{"formula": "LiH", "sg": "Fm-3m", "case": "-3% uniaxial strain along [110]", "xc": "GW (G₀W₀@PBE)", "theoretical minimum direct band gap [eV]": 4.747}
{"formula": "ordered Hf₀.₂₅Zr₀.₇₅O₂", "sg": "Amm2", "case": "applied [001]–[010] shear of +5.4%", "xc": "GGA-PBEsol", "theoretical minimum direct band gap [eV]": 4.196}